Calculations on a lead dopant on a zirconium site (next to 6 C) in trigonal Zr8In2C3N3 in P-3m1, no. 164 (1 out of 24) with LDA yield a near-Fermi-level density of states (DOS, window half-width ≈ 0.4 eV) of 0.326 states/eV per atom.

With SG4, we obtain for an orthorhombic CaNiGa2(110) slab in Cmcm, no. 63 (film thickness 11.2 Å) an electron work function of 4.32 eV.

With r²SCAN, we obtain for monoclinic Co4Pt4NiRh5 in Pm, no. 6 a near-Fermi-level density of states (DOS, window half-width ≈ 0.4 eV) of 1.105 states/eV per atom, a spin polarisation near the Fermi level of -34.10 % and a maximum local spin moment of 2.131 μB.

With HSE06+D3(BJ), we obtain for an ultrathin sheet of monoclinic CaSb2O4 in C2/m, no. 12 (1L) a calculated E_gap of 4.12 eV.

Calculations on tetragonal Nb2Ni in P4/nmm, no. 129 with LDA yield a near-Fermi-level density of states (DOS, window half-width ≈ 0.4 eV) of 0.926 states/eV per atom.

With HSE06, we obtain for neutral lithium in an interstitial position in rhombohedral La2NiTiO6 in R-3, no. 148 (30-atom simulation cell) (remark: not the ground state) a calculated widest band gap in the vicinity of the Fermi level of 3.403 eV, a calculated E_LUMO − E_HOMO of 0.124 eV, a total spin magnetic moment of the cell of 5 μB and a maximum local spin moment of 1.715 μB.

Calculations on the (100) surface of SrCuMnGe2 in I-4m2 (8.4 Å film) with PBEsol yield a γ_surf of 1.26 J m⁻².

With HSEsol, we obtain for Ba2Ag4BiAs3 in P-4m2 (remark: doubtful) a near-Fermi-level density of states (DOS, window half-width ≈ 0.4 eV) of 0.229 states/eV per atom.

Calculations on a slab cut parallel to the (100) plane of Pd2Zn5 (approx. thickness 13 Å, Hg instead of the outermost Zn) with LDA yield an electron work function of 3.82 eV.

Calculations on neutral interstitial tellurium in rhombohedral La8P3NTe4 in R-3m, no. 166 (pure-element reservoirs, 32-atom supercell) with r²SCAN yield an E_f of -1.47 eV.

Calculations on an ultrathin sheet of Pb8S4TeSe3 with PBEsol yield an electron effective mass of 0.14 m_0.

With PBEsol, we obtain for a germanium dopant on an oxygen site (2-fold site) in palmierite-type Ba3Nb2O8 (1 out of 32) a total spin magnetic moment of the cell of 2 μB and a maximum local spin moment of 0.582 μB.

With MACE-MPA-0 (machine-learned potential), we obtain for a hexagonal SrPtZn(11-20) slab in P-6m2, no. 187 (film thickness 8.6 Å) a γ_surf of 0.76 J m⁻².

With HISS, we obtain for tetragonal Sr2RuCuO6 in I4/m, no. 87 a near-Fermi-level density of states (DOS, window half-width ≈ 0.2 eV) of 0.111 states/eV per atom, a spin polarisation near the Fermi level of 63.20 % and a maximum local spin moment of 1.800 μB.

Calculations on a neutral barium-site vacancy (next to 11 Ba and 1 La) in tetragonal Ba8La in I4/mmm, no. 139 (La-rich environment, 27 atoms per supercell) with PET-OMAD-S (machine-learned potential) (remark: doubtful: it relaxed to a cell whose proportions differ from the given one's by over 8%) yield an E_f of 0.99 eV.

With PBEsol, we obtain for a tetragonal BaGa4(100) slab in I4/mmm, no. 139 (film thickness 9.1 Å) an electron work function of 3.60 eV.